MnAu2 (Pnma), Mo substituting for Mn, 1 in 8 by GGA-PBEsol → DOS near EF (about ±0.4 eV) 0.553 states/eV per atom, spin polarisation of the electronic states near the Fermi level 5.55 %, total magnetization of the cell 1.853 μB, largest atomic spin magnetic moment 3.951 μB
Al6SrZn2 (P4/mmm, no. 123) by HSE (remark: doubtful) → DOS near EF (about ±0.4 eV) 0.346 states/eV per atom
Al3Mo5 (I4/mcm, no. 140) by EAM (force field) → GH 77.30 GPa, Hill-averaged Young's modulus 204.8 GPa, C11 340.7 GPa, C12 140.9 GPa, C13 128.9 GPa, C33 283.7 GPa
(100)-oriented Ba2MgP2 surface (Cmc2_1, no. 36), film 6.6 angstroms in thickness by r²SCAN → E_vac − E_VBM 3.1 eV
BaCoO6Os (P312, no. 149), neutral osmium interstitial (Os_i), 27 atoms per supercell by r2SCAN+rVV10 → calculated HOMO-LUMO energy gap ΔEHL 0.000 eV
HfTa4Zr (F-43m, no. 216), neutral hafnium-on-tantalum antisite (HfTa), 24 atoms per supercell by GGA-PBEsol → DOS near EF (about ±0.4 eV) 1.731 states/eV per atom
Cu4Ga8Y (C2/m, no. 12), neutral vacant gallium site (VGa) (site 3 of 4), 26 atoms per supercell by r²SCAN → DOS near EF (about ±0.4 eV) 0.279 states/eV per atom
(110)-oriented AlMn2Mo surface (P4/mmm, no. 123), film 4.2 angstroms in thickness by PBEsol+DMFT → calculated band gap 0.0 eV